Computed values

Task: estimate the hybrid DFT (HSE06) result for F_{O} in monoclinic PdGeO4 [C2/m, no. 12] (atomic position 4i: 0.11, 0, 0.38).
Answer: trap level Et − Ev (1+/0) 1.73 eV and trap depth Ec − Et (1+/0) 1.38 eV